Calculated properties

With r2SCAN, we obtain for HgCd₂SnS₄ (I-42m, tetragonal) a cell volume per atom of 27.6 Å³/atom.
Calculations on TiCs₂Cl₂Br₄ (I4/mmm, tetragonal) with SevenNet-0 (machine-learned potential) yield a second-order elastic constant C44 of 3.56 GPa, an isotropic Poisson ratio (VRH) of 0.363, an isotropic aggregate VP of 1.887 km s⁻¹, a speed of sound (shear waves, polycrystal) of 0.874 km s⁻¹ and a ΘD (elastic) of 88.44 K.